DFT results

With HSE06 ΔSCF on r2SCAN+rVV10 geometries, we obtain for an N atom (in C6H18HfN3; bonded to 2 C and Hf; accepting an H bond from N; one of 3 alike) of the adsorbed product of the step N-H* + HfCp(NMe2)3 → N-Hf(NMe2)3* + CpH on NH2- and NH-covered beta-phase Si3N4(0001) (6.0 and 6.0 per nm², respectively) (coverage 0.67 per nm²) (remark: its lab check passed, but had no case like this; the product may have lower forms) a core-level N 1s binding energy (from the vacuum level of the adsorbate-free surface, calibrated to one measured line) of 401.37 eV and a core-level N 1s binding-energy shift (relative to the substrate's own line) of 0.93 eV.